Calculated properties

Task: estimate the hybrid DFT (HSE06) result for a Bi dopant on an Al site in AlGaSb₂ (space group P4̄m2, No. 115) (alloy with an ordered atomic arrangement) (remark: spin-orbit coupling matters here, and is left out; a charge may not be stable).
Answer: (1+/2+) defect level above the top of the valence band 0.17 eV and (1+/2+) defect level below the bottom of the conduction band 0.92 eV

Task: estimate the r2SCAN with semicore states result for an O atom (bonded to 4 In at 2.07 to 2.28 Å) in In-Ga-O in the amorphous phase (In:Ga at. ratio 2:1) (quenched sample no. 8, free of defects) (remark: such values missed their lab check; a learned potential made the glass).
Answer: C_Q (e²qQ/h) of ¹⁷O 1.51 MHz

Q: What does rev-vdW-DF2 on r2SCAN+rVV10 geometries give for isolated Y atom on substrate-free 1H-MoTe2 single layer with a through-thickness Te divacancy, one Te atom missing from each face at the same lateral site (remark: the same calculation in r2SCAN+rVV10 missed its lab check; at its deepest site the atom has taken the place of one Mo, which it pushed off)?
A: The E_bind at the most favourable binding site, free-atom reference, positive when bound is 4.80 eV and the energy at the most stable site relative to an adatom on the pristine sheet is -2.92 eV.

Task: estimate the PBEsol ΔSCF on r2SCAN+rVV10 geometries result for a surface Ga atom (bonded to H and 3 O; 0.1 Å above the adsorbate-free surface's top heavy atom) beside reacted H2 (split into H (on Ga) and H (on O)) on bare β-Ga2O3 (010) surface (adsorbed at an areal density of 0.73/nm²) (remark: its lab check passed, but had no case like this; the surface is metastable, as it has a lower form; other products may be lower).
Answer: Ga 2p3/2 binding energy shift relative to the substrate peak -0.65 eV

Q: What does HSE06 on r2SCAN geometries give for a metal with a share of the trapped electrons at interstitial H (charge -1; with two electrons trapped on metals) in In-Ga-O in the amorphous phase (In:Ga at. ratio 3:1) (remark: such values missed their lab check; a learned potential made the glass; some sites may ionize in a larger cell; some sites aren't minima in HSE06; some sites include a lasting rearrangement of the glass; most sites are probably less stable than at charge +1)?
A: The mean absolute ⁷¹Ga quadrupolar coupling constant C_Q over 8 sites where that atom is Ga is 17.1 MHz, the smallest magnitude of the ⁷¹Ga quadrupole coupling constant C_Q over 8 sites where the metal is Ga is 13.6 MHz, the upper end of the range of unsigned ⁷¹Ga quadrupole couplings C_Q at 8 such gallium sites is 21.7 MHz and the std. dev. (1σ) of abs(C_Q) for ⁷¹Ga over 8 sites where the atom is Ga is 3.1 MHz.

Task: estimate the LDA + Kubo-Greenwood on PBEsol geometries result for randomly placed Al vacancies in Ni5Al3 (space group Cmmm) (6.2 per 100 lattice sites, or 17% of the Al sites, begun with parallel moments, atoms at rest, averaged over directions, two spin channels in parallel) (remark: spin mixing could raise it).
Answer: ρ_res 73.9 micro-ohm cm and ratio of residual resistivity ρ_0 to defect content 12 μΩ cm per % of sites

Q: What does PBEsol on HSE06 geometries give for Mg on Al's site next to Mg on Al's site in α-Al2O3 (space group R-3c) (charge 0, spin 1, about Ci symmetry, nucleus: Mg with 6 O at 1.90 to 2.25 Å, part of the defect, 2.01 Å from the atom with the most spin, mean of 2 alike) (remark: the isotropic part lacks core polarization)?
A: The A_iso(²⁵Mg) is 1.68 MHz and the axial component b of the ²⁵Mg hyperfine tensor (A_∥ = A_iso + 2b) is 0.14 MHz.

Q: What does rev-vdW-DF2//r2SCAN+rVV10 give for the removal of one surface atom as SiCl2(g) on OH-capped Si(111) with 5.2 OH per nm² swapped for Cl (one OH on every top Si before exchange) (cell area 1.15 nm²) (remark: not checked against measurements; an upper bound)?
A: The energy cost of removal at the easiest site found, with any ligands abstracted from the surface is 5.14 eV.

Q: What does rev-vdW-DF2 give for an ordered monolayer of the thiol C11H25NS (R-SH → RS* + ½ H2, R = 11-aminoundecyl) on bare Ta(110) (4.35 molecules per nm², 1 per cell) (remark: this kind of calculation missed its lab check; such changes were mostly too negative; its size may be too small, as electrons may leak into the layer)?
A: The ΔWF upon coating is -3.21 eV.

Q: What does LAK on r2SCAN geometries give for a Zn atom (bonded to 4 O; 3.35 Å from the defect) at an O vacancy with one H 2.5 Å away (charge -1; as H on metal; the missing O was bonded to 1 Ga and 2 Zn; the metals nearest to the vacant site are Zn at 1.3 Å, Ga at 1.7 Å, Ga at 2.8 Å, Zn at 2.9 Å and Zn at 3.4 Å) in amorphous indium gallium zinc oxide with an atomic ratio of In:Ga:Zn = 1:3:6 (remark: such values missed their lab check; a learned potential made the glass; metals trap two of the electrons, and in HSE06 such forms are almost never as stable as charge +1)?
A: The ⁶⁷Zn C_Q is 21.8 MHz.

Q: What does r2SCAN on HSE06 geometries give for a V(B)-S(N) pair in cubic BN (space group F-43m) (charge +1, spin 1/2, about Cs symmetry, nucleus: B with 3 N at 1.53 to 1.55 Å and 1 S at 1.88 Å, 3.1 Å from the atom with the most spin, mean of 2 alike) (remark: may be spin-contaminated)?
A: The ¹¹B quadrupolar coupling constant C_Q is 1.11 MHz and the spin density integrated over the atom's Voronoi cell is 0.046 electrons.

Q: What does PBEsol on r2SCAN geometries give for Y_i in amorphous Si2N2O (E_F at midgap) (remark: not checked against measurements; a learned potential made the glass; the guest binds to a flaw of the glass in some cells)?
A: The thermodynamically stable charge state is 1 e.